Computed values

Compound; Symmetry; System; experiment; Functional; Computed E_gap [eV]
CdAl₂O₄; Imma, orthorhombic; ε_biax = +4.5% in the (001) plane, all other strains zero; -; hybrid DFT (HSE06); 3.2
Ta₂NiSi₂; P4/mbm, tetragonal; -; -; hybrid DFT (HSE06); 0.0
Cs2CaSnO4; P-1; P2/m order; -; HSE12s; 3.9
ilmenite-type CuVO₃; R3̄, rhombohedral; -; -; GLLB-SC; 1.4
Mn₂Ni₄PtPd; Pmmm, orthorhombic; +0.75% biaxial strain parallel to (001); -; DFT (r2SCAN); 0.0
chalcopyrite CdGeP₂; I4̄2d, tetragonal; -; band gap 1.8 eV; WC; 0.7
Fe₃Al; I4/mmm, tetragonal; -2% biaxial strain parallel to (001); unstrained Fe3Al (Fm-3m): band gap 0 eV (metallic, no gap); OFR2; 0.0
HfRuRhIn; P4̄3m, cubic; -; -; hybrid DFT (HSE06); 0.0